Computed values

GaSb$_3$Se$_4$Te$_2$ (Cm) was studied in DFT-LDA (remark: doubtful: this method may have relaxed the cell to another structure than the given one), where its volume equals 26.7 Å3/atom.